Computed values

La3PdAg2 [Cmmm]
functional: r2SCAN
400–700 nm absorption cross section per volume of a sphere in water in the small-particle limit: 23 μm²/μm³
700–1350 nm absorption cross section per volume of a sphere in water in the small-particle limit: 8.6 μm²/μm³

tetragonal YMgPd$_4$Ga$_2$ [P4/mmm]
functional: r2SCAN
400–700 nm absorption cross section per volume of a sphere in water in the small-particle limit: 25 μm²/μm³
700–1350 nm absorption cross section per volume of a sphere in water in the small-particle limit: 7.5 μm²/μm³

tetragonal Th$_2$Au [I4/mcm]
functional: r2SCAN
400–700 nm absorption cross section per volume of a sphere in water in the small-particle limit: 13 μm²/μm³
700–1350 nm absorption cross section per volume of a sphere in water in the small-particle limit: 2.7 μm²/μm³

orthorhombic KTl$_2$Sb [Cmcm]
functional: r²SCAN+rVV10
400–700 nm absorption cross section per volume of a sphere in water in the small-particle limit: 9.4 μm²/μm³
700–1350 nm absorption cross section per volume of a sphere in water in the small-particle limit: 4.6 μm²/μm³

ZrNb5 [Cmmm]
functional: r2SCAN
400–700 nm absorption cross section per volume of a sphere in water in the small-particle limit: 15 μm²/μm³
700–1350 nm absorption cross section per volume of a sphere in water in the small-particle limit: 3.4 μm²/μm³

trigonal Mg$_6$RhAu$_2$ [P$\bar{3}$m1]
functional: r2SCAN
400–700 nm absorption cross section per volume of a sphere in water in the small-particle limit: 16 μm²/μm³
700–1350 nm absorption cross section per volume of a sphere in water in the small-particle limit: 4.4 μm²/μm³

CaLa2YSb4 [P2/m]
functional: r²SCAN+rVV10
400–700 nm absorption cross section per volume of a sphere in water in the small-particle limit: 13 μm²/μm³
700–1350 nm absorption cross section per volume of a sphere in water in the small-particle limit: 9.8 μm²/μm³

tetragonal Mg$_2$CuAl [P4mm]
functional: r2SCAN
400–700 nm absorption cross section per volume of a sphere in water in the small-particle limit: 7.7 μm²/μm³
700–1350 nm absorption cross section per volume of a sphere in water in the small-particle limit: 2.0 μm²/μm³

rhombohedral SrAu$_2$In [R$\bar{3}$m]
functional: r2SCAN
400–700 nm absorption cross section per volume of a sphere in water in the small-particle limit: 33 μm²/μm³
700–1350 nm absorption cross section per volume of a sphere in water in the small-particle limit: 5.3 μm²/μm³

tetragonal SrCa$_3$Ag$_4$ [P4/mmm]
functional: r2SCAN
400–700 nm absorption cross section per volume of a sphere in water in the small-particle limit: 42 μm²/μm³
700–1350 nm absorption cross section per volume of a sphere in water in the small-particle limit: 9.8 μm²/μm³

monoclinic La$_6$Ge$_2$Se$_3$S [C2/m]
functional: r²SCAN+rVV10
400–700 nm absorption cross section per volume of a sphere in water in the small-particle limit: 16 μm²/μm³
700–1350 nm absorption cross section per volume of a sphere in water in the small-particle limit: 10 μm²/μm³

Sc2Fe3Ru [R-3m]
functional: r2SCAN
400–700 nm absorption cross section per volume of a sphere in water in the small-particle limit: 14 μm²/μm³
700–1350 nm absorption cross section per volume of a sphere in water in the small-particle limit: 3.7 μm²/μm³

ScMgZrAg [P4mm]
functional: r2SCAN
400–700 nm absorption cross section per volume of a sphere in water in the small-particle limit: 18 μm²/μm³
700–1350 nm absorption cross section per volume of a sphere in water in the small-particle limit: 4.1 μm²/μm³

hexagonal Ba$_2$Cu$_2$SbP [P$\bar{6}$m2]
functional: r²SCAN+rVV10
400–700 nm absorption cross section per volume of a sphere in water in the small-particle limit: 13 μm²/μm³
700–1350 nm absorption cross section per volume of a sphere in water in the small-particle limit: 1.7 μm²/μm³

rhombohedral Y$_8$ZnAs$_3$Te$_4$ [R$\bar{3}$m]
functional: r²SCAN+rVV10
400–700 nm absorption cross section per volume of a sphere in water in the small-particle limit: 12 μm²/μm³
700–1350 nm absorption cross section per volume of a sphere in water in the small-particle limit: 14 μm²/μm³

monoclinic La$_2$Ga$_3$Al$_3$ [Pm]
functional: r2SCAN
400–700 nm absorption cross section per volume of a sphere in water in the small-particle limit: 13 μm²/μm³
700–1350 nm absorption cross section per volume of a sphere in water in the small-particle limit: 3.3 μm²/μm³

rhombohedral BaLa$_2$Pt$_9$ [R$\bar{3}$m]
functional: r2SCAN
400–700 nm absorption cross section per volume of a sphere in water in the small-particle limit: 14 μm²/μm³
700–1350 nm absorption cross section per volume of a sphere in water in the small-particle limit: 4.5 μm²/μm³

orthorhombic Mg$_5$Pd$_6$P [Cmmm]
functional: r2SCAN
400–700 nm absorption cross section per volume of a sphere in water in the small-particle limit: 28 μm²/μm³
700–1350 nm absorption cross section per volume of a sphere in water in the small-particle limit: 5.2 μm²/μm³

hexagonal La$_2$Pd$_2$SnP [P$\bar{6}$m2]
functional: r2SCAN
400–700 nm absorption cross section per volume of a sphere in water in the small-particle limit: 16 μm²/μm³
700–1350 nm absorption cross section per volume of a sphere in water in the small-particle limit: 7.4 μm²/μm³

monoclinic HfMo$_4$ [C2/m]
functional: r2SCAN
400–700 nm absorption cross section per volume of a sphere in water in the small-particle limit: 10 μm²/μm³
700–1350 nm absorption cross section per volume of a sphere in water in the small-particle limit: 3.5 μm²/μm³

PdIn6Sb2 [P-62m]
functional: r²SCAN+rVV10
400–700 nm absorption cross section per volume of a sphere in water in the small-particle limit: 9.4 μm²/μm³
700–1350 nm absorption cross section per volume of a sphere in water in the small-particle limit: 2.3 μm²/μm³

tetragonal ScAu$_2$Al$_2$ [P4/nmm]
functional: r2SCAN
400–700 nm absorption cross section per volume of a sphere in water in the small-particle limit: 16 μm²/μm³
700–1350 nm absorption cross section per volume of a sphere in water in the small-particle limit: 6.9 μm²/μm³

SrRuZnP [P4/nmm]
functional: r2SCAN
400–700 nm absorption cross section per volume of a sphere in water in the small-particle limit: 25 μm²/μm³
700–1350 nm absorption cross section per volume of a sphere in water in the small-particle limit: 6.3 μm²/μm³

tetragonal Ca$_2$IrAu [P4/mmm]
functional: r2SCAN
400–700 nm absorption cross section per volume of a sphere in water in the small-particle limit: 26 μm²/μm³
700–1350 nm absorption cross section per volume of a sphere in water in the small-particle limit: 4.5 μm²/μm³